Within one-shot HSE06 on r2SCAN+rVV10 orbitals and geometries, a freestanding (001)-oriented Hf₀.₅Zr₀.₅O₂ thin film 6 cation layers thick, cut from the ferroelectric orthorhombic Pca2_1 phase (polarization along c, Hf and Zr on alternating planes, (1×2) surface cell of 53 Å² with 3 OH⁻ bound to the positive side and 3 H⁺ to the negative side) (remark: not checked against measurements; includes the effect of the field from its faces' net charge; rough, as the bare film leaves this phase) is found to have an energy change from the bare film (per pair of charges put on the faces, taking up H2O, negative if favorable) of -1.200 eV.
a free-standing (110) slab of tetragonal (P42/nmc) ZrO₂ with 6 cation layers (indices referred to a 3.6 × 3.6 × 5.2 Å cell, 1 O adsorbed as peroxide per 26 Å² surface cell on each side) was studied in PBEsol on r2SCAN+rVV10 geometries (remark: not checked against measurements; the bare film is only metastable; it may have no barrier to the lower form; only metastable), where its energy change from the bare film (per O added as a peroxide, taking up O2, negative if favorable) equals -0.272 eV.
Within LDA on r2SCAN+rVV10 geometries, a freestanding (001)-oriented HfO₂ thin film 3 cation layers thick, cut from the ferroelectric orthorhombic Pca2_1 phase (spontaneous polarization along c, (1×2) supercell, 1 O²⁻/52 Å² shifted from the − face to the + face) (remark: not checked against measurements; the bare film is only metastable; it may have no barrier to the lower form; only metastable) is found to have an energy change from the bare film (per pair of charges put on the faces, negative if favorable) of -2.053 eV.